First-principles data

## Ta8MnMo [P-1], at 5 GPa
DFT (r2SCAN) results
calculated band gap: 0.0 eV

## Ta2PdRh3Al2 [I4mm]
DFT (r2SCAN) results
calculated band gap: 0.0 eV

## sinoite (Si2N2O), -1.5% [001] uniaxial strain, lateral dimensions fixed
DFT (r2SCAN) results
energy relative to the unstrained cell: 3.107 meV/atom
uniaxial stress, positive in tension: -5.153 GPa

## Sn2AsS [R-3m], -3.6% uniaxial strain along [11-20], other dimensions held
DFT-PBEsol results
remark: without LO-TO splitting
highest zone-center phonon: 174 cm⁻¹

## CdBe3STe3 [R3m]
DFT-PBEsol results
formation energy: -0.4 eV per atom

## H2As2ZrO6 [P-3m1]
OFR2 results
hole mass (harmonic mean over directions): 2.086 m_e

## ordered Sn1.25Si0.75Pb [P3m1]
r2SCAN+rVV10 results
calculated band gap: 0.0 eV

## scheelite-type BaWO4 [I41/a]
DFT (r2SCAN) results
lowest optical phonon at the zone centre (negative if imaginary): 62.18 cm⁻¹

## Y4Bi3Sb [Cmmm]
hybrid DFT (HSE06) results
volume: 31 Å³ per atom

## Ti2Si3 [P6_3/mmc]
PET-OMat-S (machine-learned potential) results
remark: without LO-TO splitting
highest zone-center phonon: 417 cm⁻¹

## Ca3InAsO3 [P6_3/mmc]
DFT-PBEsol results
volume: 22 Å³ per atom

## BaAg2PtAu [I4mm], on the lattice of BaMg2PtAu
optB88-vdW results
calculated band gap: 0.0 eV